First-principles data

Q: What does RPBE give for InAs [F-43m] (in compression along [111], other stresses relaxed) (remark: past the first instability in r2SCAN)?
A: The true compressive stress (at 20% compressive strain) is 11.7 GPa, the true compressive stress (at 22% compressive strain) is 11.8 GPa, the true compressive stress (at 23% compressive strain) is 11.6 GPa and the true compressive stress (at 24% compressive strain) is 10.8 GPa.

Q: What does GGA-PBEsol give for cubic scandium trialuminide [No. 221] (L12 structure, in compression along [110], other stresses relaxed)?
A: The true compressive stress (at 0.8% compressive strain) is 1.56 GPa, the true compressive stress (at 2% compressive strain) is 4.07 GPa, the true compressive stress (at 4% compressive strain) is 8.75 GPa, the true compressive stress (at 6% compressive strain) is 14.6 GPa, the true compressive stress (at 8% compressive strain) is 21.5 GPa and the true compressive stress (at 10% compressive strain) is 29.4 GPa.

Q: What does r²SCAN give for cubic boron monoarsenide [No. 216] (in compression along [111], other stresses relaxed)?
A: The true compressive stress (at 0.8% compressive strain) is 2.79 GPa, the true compressive stress (at 2% compressive strain) is 7.16 GPa, the true compressive stress (at 4% compressive strain) is 14.9 GPa, the true compressive stress (at 6% compressive strain) is 23.2 GPa, the true compressive stress (at 8% compressive strain) is 32.0 GPa and the true compressive stress (at 10% compressive strain) is 41.2 GPa.

Task: estimate the RPBE result for cubic aluminium arsenide [No. 216] (in compression along [100], other stresses relaxed).
Answer: true compressive stress (at 24% compressive strain) 8.23 GPa, true compressive stress (at 26% compressive strain) 8.13 GPa and true compressive stress (at 28% compressive strain) 8.01 GPa

Q: What does r²SCAN give for cubic zirconium mononitride [No. 225] (in compression along [100], other stresses relaxed)?
A: The true compressive stress (at 12% compressive strain) is 123.3 GPa.